{"compound": "reaction CO* → C* + O* on Ni-terminated δ-Ni2Si(100) (axes b < a < c)", "method": "optB88-vdW//rev-vdW-DF2", "remark": "not checked against measurements", "energy of reaction with all species adsorbed separately [eV]": 1.38}
{"compound": "Si3Ge (P-4m2) with Ga on 2.08% of the Si sites (7.5×10²⁰ cm⁻³)", "system": "ordered alloy, periodic array of neutral dopants, site beside 2 Si and 2 Ge, at the undoped r2SCAN lattice, site symmetry mm2, no spin-orbit coupling", "method": "HSE06 on r2SCAN geometries", "remark": "this method missed its lab check; another form is close in energy, and other methods may prefer it", "calculated energy gap change of the dopant-free host with an equal number of holes in a homogeneous neutralizing background [eV]": -0.022, "m*_opt (undoped host + jellium, same hole concentration) [m_e]": 0.343, "bare plasma energy of the undoped host with the same number of holes in jellium [eV]": 1.74}
{"compound": "α-cristobalite SiO₂(101) surface with a single-silanol density of 4.9 nm⁻²", "system": "reaction O-SiH(NMe2)2* + H2O → O-SiH(NMe2)(OH)* + HNMe2 (co-reactant's ligand exchange; following O-H* + SiH(NMe2)3 → O-SiH(NMe2)2* + HNMe2; the grafted Si is bonded to one O of the surface), lateral cell area of 1.63 nm²", "method": "rev-vdW-DF2//r2SCAN+rVV10", "remark": "not checked against measurements", "ΔE_ads before reaction (negative if bound) [eV]": -0.71, "energy of reaction from isolated reactants to isolated products, at the best site identified [eV]": -0.42}
{"compound": "RuClBr⁺ + Br + 2e⁻ channel in electron ionization of gaseous RuClBr₂", "method": "PBE0-D3(BJ)//ωB97X-D3(BJ)", "remark": "not checked against measurements", "thermochemical threshold Eth(0 K) [eV]": 11.46}